diamond cubic Si, C_Si-Sn_Si associate, charge 0, C3v symmetry, local vibrational mode: the highest of 2, 2-fold degenerate by RPBE at r²SCAN's lattice => harmonic wavenumber (64-site cell, one k-point) 629 cm-1
a-SiO2 surface at a coverage of 4.1 OH/nm², band of the antisymmetric C-H stretch of CH3 bonded to N (the higher in wavenumber of 2 such; one mode per cell) at the reacting site before the step O-H* + O-SiMe2(NMe2)* → (O)2SiMe2* + HNMe2 (earlier: SiMe2(NMe2)2 binds at O-H and loses NMe2 as HNMe2), computational cell 1.5 nm² in area by rev-vdW-DF2 (remark: such values missed their lab check in r2SCAN+rVV10; one small patch, and a learned potential made the glass) => harmonic wavenumber 3050 cm-1